According to r²SCAN+rVV10, with faces that a learned potential relaxed and DFT didn't, hexagonal As7 Ca2 Li6 Rh6 (space group P-6) (face: (0 0 1)) has a 5 nm particle formation energy from slabs optimized with a machine learning potential rather than DFT of -0.606 eV atom⁻¹.
According to r²SCAN, with faces that a learned potential relaxed and DFT didn't, tetragonal Ge2 Ir1 Pt1 Ti2 (space group P-4m2) has a 5 nm particle formation energy from slabs optimized with a machine learning potential rather than DFT of -0.584 eV atom⁻¹.
According to r²SCAN, with faces that a learned potential relaxed and DFT didn't, triclinic Cs2 Mg2 O12 Rh1 Sb3 (space group P-1) has a 5 nm particle formation energy from slabs optimized with a machine learning potential rather than DFT of -1.757 eV atom⁻¹.
According to r²SCAN, with faces that a learned potential relaxed and DFT didn't, rhombohedral Ba3 K1 O6 Ta1 (space group R-3c) has a 5 nm particle formation energy from slabs optimized with a machine learning potential rather than DFT of -2.814 eV atom⁻¹.
At the r²SCAN, with faces that a learned potential relaxed and DFT didn't level, trigonal La4 O1 (space group P3m1) (face: (0 0 1)) shows a 5 nm particle formation energy from slabs optimized with a machine learning potential rather than DFT of -0.974 eV atom⁻¹.
At the r²SCAN, with faces that a learned potential relaxed and DFT didn't level, cubic gadolinium titanate (Gd2Ti2O7) (space group Fd-3m) shows a 5 nm particle formation energy from slabs optimized with a machine learning potential rather than DFT of -3.454 eV atom⁻¹.
According to r²SCAN, with faces that a learned potential relaxed and DFT didn't, cubic Ge1 Ir2 Mg1 (space group Fm-3m) has a 5 nm particle formation energy from slabs optimized with a machine learning potential rather than DFT of -0.181 eV atom⁻¹.
According to r²SCAN, with faces that a learned potential relaxed and DFT didn't, monoclinic Gd1 S6 Sc3 (space group P21/m) has a 5 nm particle formation energy from slabs optimized with a machine learning potential rather than DFT of -2.074 eV atom⁻¹.
According to r²SCAN+rVV10, with faces that a learned potential relaxed and DFT didn't, SrMgZn3Se5 (space group P213) has a 5 nm particle formation energy from slabs optimized with a machine learning potential rather than DFT of -1.068 eV atom⁻¹.
According to r²SCAN+rVV10, with faces that a learned potential relaxed and DFT didn't, hexagonal ordered W0.5Mo0.5O3 (space group P-6) has a 5 nm particle formation energy from slabs optimized with a machine learning potential rather than DFT of -2.063 eV atom⁻¹.
At the r²SCAN+rVV10, with faces that a learned potential relaxed and DFT didn't level, CsNi20Sn4Te8 (space group P4/mmm) shows a 5 nm particle formation energy from slabs optimized with a machine learning potential rather than DFT of -0.143 eV atom⁻¹.
At the PBEsol, with faces that a learned potential relaxed and DFT didn't level, cubic Ge1 Mg3 Ru8 V4 (space group Pm-3m) shows a 5 nm particle formation energy from slabs optimized with a machine learning potential rather than DFT of 0.064 eV atom⁻¹.
At the r²SCAN, with faces that a learned potential relaxed and DFT didn't level, BaNbF7 (space group Pa-3) shows a 5 nm particle formation energy from slabs optimized with a machine learning potential rather than DFT of -3.715 eV atom⁻¹.
At the r²SCAN, with faces that a learned potential relaxed and DFT didn't level, tetragonal Fe8 Li4 Mo1 (space group I4/m) shows a 5 nm particle formation energy from slabs optimized with a machine learning potential rather than DFT of 0.414 eV atom⁻¹.
According to r²SCAN, with faces that a learned potential relaxed and DFT didn't, CaNi4B (space group P6/mmm) (face: (0 0 1)) has a 5 nm particle formation energy from slabs optimized with a machine learning potential rather than DFT of -0.092 eV atom⁻¹.
At the r²SCAN, with faces that a learned potential relaxed and DFT didn't level, hexagonal Hg2 Y1 (space group P6/mmm) (face: (0 0 1)) shows a 5 nm particle formation energy from slabs optimized with a machine learning potential rather than DFT of -0.272 eV atom⁻¹.
At the r²SCAN, with faces that a learned potential relaxed and DFT didn't level, monoclinic Bi2 O13 Zr5 (space group P21/c) (face: (1 7 -1)) shows a 5 nm particle formation energy from slabs optimized with a machine learning potential rather than DFT of -2.995 eV atom⁻¹.
At the PBEsol, with faces that a learned potential relaxed and DFT didn't level, Ba2YNbO6 (space group Fm-3m) shows a 5 nm particle formation energy from slabs optimized with a machine learning potential rather than DFT of -3.028 eV atom⁻¹.
At the r²SCAN+rVV10, with faces that a learned potential relaxed and DFT didn't level, monoclinic Mg1 Sb6 (space group C2/m) shows a 5 nm particle formation energy from slabs optimized with a machine learning potential rather than DFT of 0.156 eV atom⁻¹.
At the r²SCAN+U, with faces that a learned potential relaxed and DFT didn't level, Al3CrO6 (space group P21/m) shows a 5 nm particle formation energy from slabs optimized with a machine learning potential rather than DFT of -3.007 eV atom⁻¹.
At the r²SCAN, with faces that a learned potential relaxed and DFT didn't level, orthorhombic F3 Na1 Pd1 (space group Pnma) shows a 5 nm particle formation energy from slabs optimized with a machine learning potential rather than DFT of -1.975 eV atom⁻¹.
According to r²SCAN+U+rVV10, with faces that a learned potential relaxed and DFT didn't, orthorhombic Cs1 K1 Mo3 O10 (space group Pnma) has a 5 nm particle formation energy from slabs optimized with a machine learning potential rather than DFT of -2.014 eV atom⁻¹.
According to r²SCAN, with faces that a learned potential relaxed and DFT didn't, orthorhombic niobium pentoxide (Nb2O5) (space group Pmmn) has a 5 nm particle formation energy from slabs optimized with a machine learning potential rather than DFT of -2.774 eV atom⁻¹.
According to r²SCAN+U, with faces that a learned potential relaxed and DFT didn't, orthorhombic Fe1 Mn2 Na1 O6 (space group Pnma) has a 5 nm particle formation energy from slabs optimized with a machine learning potential rather than DFT of -1.771 eV atom⁻¹.
According to r²SCAN, with faces that a learned potential relaxed and DFT didn't, monoclinic indium gallium zinc oxide (ZnInGaO4) (space group P2/m) has a 5 nm particle formation energy from slabs optimized with a machine learning potential rather than DFT of -1.793 eV atom⁻¹.
According to r²SCAN, with faces that a learned potential relaxed and DFT didn't, orthorhombic Ag1 Se4 Ta2 (space group Pmc21) has a 5 nm particle formation energy from slabs optimized with a machine learning potential rather than DFT of -0.612 eV atom⁻¹.
According to r²SCAN, with faces that a learned potential relaxed and DFT didn't, CaDyCo2Si2 (space group P4/nmm) has a 5 nm particle formation energy from slabs optimized with a machine learning potential rather than DFT of -0.420 eV atom⁻¹.
According to r²SCAN+rVV10, with faces that a learned potential relaxed and DFT didn't, Ga4Si9P10Te3 (space group Pm-3) has a 5 nm particle formation energy from slabs optimized with a machine learning potential rather than DFT of -0.088 eV atom⁻¹.
According to r²SCAN, with faces that a learned potential relaxed and DFT didn't, YAG (YAG) (space group Ia-3d) has a 5 nm particle formation energy from slabs optimized with a machine learning potential rather than DFT of -3.401 eV atom⁻¹.
At the r²SCAN+rVV10, with faces that a learned potential relaxed and DFT didn't level, hexagonal Ca2 La3 Si3 (space group P63/mcm) (face: (0 0 1)) shows a 5 nm particle formation energy from slabs optimized with a machine learning potential rather than DFT of -0.436 eV atom⁻¹.
According to r²SCAN, with faces that a learned potential relaxed and DFT didn't, monoclinic Ga6 In9 K2 O24 Tl1 (space group C2/m) has a 5 nm particle formation energy from slabs optimized with a machine learning potential rather than DFT of -1.794 eV atom⁻¹.
At the r²SCAN+rVV10, with faces that a learned potential relaxed and DFT didn't level, Zr7Se2S12 (space group P-3) shows a 5 nm particle formation energy from slabs optimized with a machine learning potential rather than DFT of -1.627 eV atom⁻¹.